Calculated properties

Within r²SCAN+rVV10, a surface O atom (bonded to Ir, and to W of the adsorbate; 0.8 Å above the adsorbate-free surface's top heavy atom) beside intact adsorbed WF6 on p(2×2)-O/Ir(111) (0.25 ML, fcc hollow) (coverage 0.98 per nm²) (remark: partly dissociated, with a bond stretched by over 18%; a bond of the surface opens) is found to have an O-Ir bond distance of 1.99 Å and an interatomic distance of the O-W bond (substrate to adsorbate) of 1.79 Å.